Calculated properties

SrScHfPt<sub>2</sub> [I-4m2, tetragonal]
functional: r2SCAN
Drude plasma frequency: 2.92 eV
rms Fermi velocity ⟨v_F²⟩^(1/2): 2.73 ×10⁵ m/s
ρ<sub>0λ</sub> product: 18.3 ×10⁻¹⁶ Ω m²
ħω_p,min: 2.85 eV
maximum Drude plasma frequency: 2.95 eV
ρλ along the most favorable axis: 17.8 ×10⁻¹⁶ Ω m²

La<sub>2</sub>GaAs [Cmcm, orthorhombic]
functional: r2SCAN+rVV10
Drude plasma frequency: 2.14 eV
rms Fermi velocity ⟨v_F²⟩^(1/2): 3.19 ×10⁵ m/s
ρ<sub>0λ</sub> product: 36.8 ×10⁻¹⁶ Ω m²
ħω_p,min: 0.65 eV
maximum Drude plasma frequency: 2.72 eV
ρλ along the most favorable axis: 24.7 ×10⁻¹⁶ Ω m²

Ni<sub>2</sub>RhIr<sub>2</sub> [C2/m, monoclinic]
functional: r2SCAN
Drude plasma frequency: 4.08 eV
rms Fermi velocity ⟨v_F²⟩^(1/2): 2.79 ×10⁵ m/s
ρ<sub>0λ</sub> product: 9.20 ×10⁻¹⁶ Ω m²
ħω_p,min: 3.63 eV
maximum Drude plasma frequency: 4.42 eV
ρλ along the most favorable axis: 8.41 ×10⁻¹⁶ Ω m²

Pd<sub>4</sub>SnSb<sub>12</sub> [Im-3, cubic]
functional: r2SCAN+rVV10
Drude plasma frequency: 3.78 eV
rms Fermi velocity ⟨v_F²⟩^(1/2): 5.46 ×10⁵ m/s
ρ<sub>0λ</sub> product: 19.9 ×10⁻¹⁶ Ω m²

Y<sub>2</sub>Ni<sub>4</sub>Ge<sub>3</sub>Sb [P-4m2, tetragonal]
functional: r2SCAN
Drude plasma frequency: 4.61 eV
rms Fermi velocity ⟨v_F²⟩^(1/2): 5.22 ×10⁵ m/s
ρ<sub>0λ</sub> product: 12.5 ×10⁻¹⁶ Ω m²
ħω_p,min: 4.04 eV
maximum Drude plasma frequency: 4.88 eV
ρλ along the most favorable axis: 11.0 ×10⁻¹⁶ Ω m²

HfPd<sub>2</sub>Al<sub>5</sub> [I4/mmm, tetragonal]
functional: r2SCAN
Drude plasma frequency: 4.05 eV
rms Fermi velocity ⟨v_F²⟩^(1/2): 7.26 ×10⁵ m/s
ρ<sub>0λ</sub> product: 22.6 ×10⁻¹⁶ Ω m²
ħω_p,min: 2.91 eV
maximum Drude plasma frequency: 4.51 eV
ρλ along the most favorable axis: 18.6 ×10⁻¹⁶ Ω m²

TbFe4Al8 [I4/mmm]
functional: r2SCAN
Drude plasma frequency: 3.93 eV
rms Fermi velocity ⟨v_F²⟩^(1/2): 4.27 ×10⁵ m/s
ρ<sub>0λ</sub> product: 15.5 ×10⁻¹⁶ Ω m²
ħω_p,min: 3.03 eV
maximum Drude plasma frequency: 4.31 eV
ρλ along the most favorable axis: 13.0 ×10⁻¹⁶ Ω m²

YCrOTe<sub>2</sub> [C2/m, monoclinic]
functional: r2SCAN
Drude plasma frequency: 1.94 eV
rms Fermi velocity ⟨v_F²⟩^(1/2): 3.66 ×10⁵ m/s
ρ<sub>0λ</sub> product: 51.3 ×10⁻¹⁶ Ω m²
ħω_p,min: 1.40 eV
maximum Drude plasma frequency: 2.37 eV
ρλ along the most favorable axis: 38.1 ×10⁻¹⁶ Ω m²

Sc<sub>2</sub>WRu<sub>5</sub>B<sub>2</sub> [P4/mbm, tetragonal]
functional: r2SCAN
Drude plasma frequency: 3.58 eV
rms Fermi velocity ⟨v_F²⟩^(1/2): 3.28 ×10⁵ m/s
ρ<sub>0λ</sub> product: 13.9 ×10⁻¹⁶ Ω m²
ħω_p,min: 2.70 eV
maximum Drude plasma frequency: 4.90 eV
ρλ along the most favorable axis: 7.82 ×10⁻¹⁶ Ω m²

Y<sub>6</sub>CoZn<sub>5</sub> [Immm, orthorhombic]
functional: r2SCAN
Drude plasma frequency: 3.20 eV
rms Fermi velocity ⟨v_F²⟩^(1/2): 3.56 ×10⁵ m/s
ρ<sub>0λ</sub> product: 18.6 ×10⁻¹⁶ Ω m²
ħω_p,min: 3.08 eV
maximum Drude plasma frequency: 3.33 eV
ρλ along the most favorable axis: 16.8 ×10⁻¹⁶ Ω m²

RuSbTe [Pmn2<sub>1</sub>, orthorhombic]
functional: r2SCAN
Drude plasma frequency: 2.83 eV
rms Fermi velocity ⟨v_F²⟩^(1/2): 3.84 ×10⁵ m/s
ρ<sub>0λ</sub> product: 24.1 ×10⁻¹⁶ Ω m²
ħω_p,min: 2.49 eV
maximum Drude plasma frequency: 3.13 eV
ρλ along the most favorable axis: 18.5 ×10⁻¹⁶ Ω m²

ScTi<sub>2</sub>AlC [P4/mmm, tetragonal]
functional: r2SCAN
Drude plasma frequency: 3.48 eV
rms Fermi velocity ⟨v_F²⟩^(1/2): 3.64 ×10⁵ m/s
ρ<sub>0λ</sub> product: 14.9 ×10⁻¹⁶ Ω m²
ħω_p,min: 3.42 eV
maximum Drude plasma frequency: 3.59 eV
ρλ along the most favorable axis: 14.5 ×10⁻¹⁶ Ω m²